According to BLYP, a (112̄0)-oriented IrCo₄Ni₃ surface (P3m1) (5.1 Å thick layer) (remark: doubtful: it includes the strain energy of another functional's geometry) has an E_surf of 2.0 J/m2. At the GGA-PBEsol level, the (001) surface of Ta6W5Ru (Immm) (13.6 Å film) shows an E_surf of 3.3 J/m2. At the GGA-PBEsol level, the (111) surface of Rh3Ga (Pm-3m) (13.1 Å film) shows an E_surf of 1.8 J/m2. At the DFT-LDA level, the (001) surface of MoPt2 (Immm) (8.3 Å film) shows an E_surf of 3.1 J/m2.